Calculated properties

- tetragonal (P42/nmc) phase of HfO2 doped with Sc on 6.25% of cation sites, with 1.56% of the O sites vacant for charge compensation, film constrained in plane to the (111) net of the polar phase, biaxially strained by -2%, own lowest-energy orientation, alloy modeled by one Hf30Sc2O63 SQS: r²SCAN (remark: not checked against measurements; the tetragonal cell is distorted, and is tetragonal only on average) direction-averaged optical permittivity 4.59
- amorphous In-Ga-Zn-O (In:Ga:Zn = 1:3:6), O atom (neighbours Ga at 1.85 Å (which has 4 O), Ga at 1.87 Å (4 O), Zn at 2.02 Å (5 O); 2.61 Å from the defect) at interstitial H (charge 0; as H on metal; nearest metals Zn at 1.8 Å, Ga at 2.8 Å, Zn at 2.9 Å, Zn at 3.0 Å and Zn at 3.2 Å): HSE06 on r2SCAN geometries (remark: a learned potential made the glass; the structure isn't a minimum in HSE06; this form is never the stable one in HSE06) isotropic component of the ¹⁷O hyperfine tensor -27.1 MHz, ¹⁷O hyperfine coupling A_xx (smallest-magnitude principal value) -18.9 MHz, ¹⁷O HFC tensor principal value of intermediate magnitude -19.0 MHz, largest-magnitude principal value of the ¹⁷O hyperfine tensor -43.5 MHz
- ZrCp(NMe2)3 adsorbed on dried amorphous SiO2, with strained, exposed Si and 1.4 free OH per nm², coverage 0.69 per nm², reacted: split into ZrC9H17N2 (on O) and C2H6N (on Si), 1 Zr-N bond opened: r2SCAN+rVV10 (remark: this method missed its lab check; one small patch, and a learned potential made the glass; the surface is metastable, as it has a lower form; other products may be lower) reactive adsorption energy E_ads vs. gas-phase adsorbate (more negative = stronger binding) -3.92 eV
- Ni-doped m-HfO2 (P21/c), 6.25 cat% Ni, with 3.12% compensating O vacancies, fully relaxed, single Hf30Ni2O62 SQS: r²SCAN (remark: not checked against measurements) total energy relative to the ferroelectric orthorhombic phase (Pca21) -62.7 meV per formula unit
- AlSb (F-43m), C on Al's site: DD-RSH-CAM (remark: this method missed its lab check) highest stable defect charge state 1 e, q_min (lowest stable charge state) -1 e
- polar orthorhombic (Pca21) HfO2 with Ta on 3.12% of the cation sites and N on 1.56% of the anion sites, zero stress, single Hf31TaO63N SQS, single domain, axis 1 ∥ long axis, axis 3 ∥ P (fluorite reference): r2SCAN+rVV10 clamped-ion contribution to the piezoelectric constant e33 0.62 C m⁻², internal-strain contribution to the piezoelectric constant e33 -1.98 C m⁻², frozen-ion elastic constant C33 458 GPa
- rock salt AlN with Sc on 41.7% of the cation sites, stress-free, one quasi-random Al28Sc20N48 cell: GGA-PBEsol (remark: the same calculation in r2SCAN+rVV10 missed its lab check) total energy difference with respect to the wurtzite phase -78.8 meV per formula unit
- the gas-phase reaction AlHMe2 + HF → AlHMeF + CH4: transition-state theory on ωB97M-V//PBE0-D3(BJ) (remark: not checked against measurements; the reactants first form a complex; the barrier from the reactants' complex may be much higher) log10(k′/s⁻¹), with k′ the pseudo-first-order rate constant at 100 Pa co-reactant and 200 °C 5.6, log10(k′/s⁻¹), with k′ the pseudo-first-order rate constant at 100 Pa co-reactant and 300 °C 5.2, log10(k′/s⁻¹), with k′ the pseudo-first-order rate constant at 100 Pa co-reactant and 400 °C 4.9
- InP (F-43m) with Sn on 1.56% of the In sites (3.1×10²⁰ cm⁻³), periodic array of neutral dopants, at the undoped r2SCAN+rVV10 lattice, no spin-orbit coupling: r²SCAN (remark: the same calculation in HSE06 missed its lab check) computed Δ(E_C − E_V) on doping for the host-like band edges -0.049 eV
- a-SiCN:H with 21 at.% H (modeled as Si46N32C26H28), one NH3 molecule, closest guest–host pair H···N at 1.85 Å, in one cell's bottleneck, bounded by a ring of 11 Si, 5 C and 6 N and centred 1.79 Å from the nearest atom of the glass without the guest: r2SCAN on r2SCAN+rVV10 geometries (remark: not checked against measurements; the glass is a bond-switching model; for the intact gas, which may also react with the glass; counted from a lower form of the glass) diffusion barrier (highest point on the lowest-barrier path through the glass, relative to the lowest-energy site) 2.22 eV
- diamond cubic Si (Fd-3m), interstitial C, charge -1, spin 1/2, about Cs symmetry, nucleus: Si with 1 C at 1.81 Å and 3 Si at 2.32 to 2.44 Å, 2.71 Å from the atom with the most spin: HSE06 Voronoi atomic spin population ρ 0.019 electrons, atomic s spin population ρ_s (PAW sphere) 0.005 electrons, PAW-sphere p spin population of the atom -0.002 electrons, d contribution to the site's PAW-sphere spin magnetisation 0.005 electrons
- wurtzite-type GaN with zinc substituted on 8.33% and tantalum on 4.17% of the cation sites, fully relaxed, single Ga42Zn4Ta2N48 SQS: r2SCAN+rVV10 effective coordination number of gallium 4.0, mean bond length around Ga 1.945 Å, effective coordination number of zinc 4.0, mean bond length around Zn 2.019 Å, effective coordination number of tantalum 4.0, mean bond length around Ta 1.943 Å
- decomposition of surface-bound AlF3 to surface-bound AlF2 and fluorine adatom on Mo(110): r2SCAN+rVV10//rev-vdW-DF2 (remark: the same calculation in rev-vdW-DF2 missed its lab check) barrier height from the adsorbed reactant to the transition state 0.54 eV, transition-state energy relative to the gas-phase reactant -1.74 eV
- diamond (carbon), Zr_C: r²SCAN minimum Zr–C interatomic distance in charge state +1 1.88 Å, Zr dopant offset from the lattice site at q = +1 0.43 Å, minimum Zr–C interatomic distance in charge state 0 1.87 Å, Zr dopant offset from the lattice site at q = 0 0.45 Å, minimum Zr–C interatomic distance in charge state -1 1.89 Å, Zr dopant offset from the lattice site at q = -1 0.09 Å
- Σ61 (954)[-111] symmetric tilt grain boundary in bcc Ta: r²SCAN (remark: not checked against measurements) energy per unit area to cleave the defect-free crystal along the boundary planes 5.79 J/m²
- gas-phase dissociative electron attachment e⁻ + GeH2(OMe)2 → GeH(OMe)2 + H⁻: ωB97M-V//ωB97X-D3(BJ) (remark: not checked against measurements) E_th (thermochemical, 0 K) 2.71 eV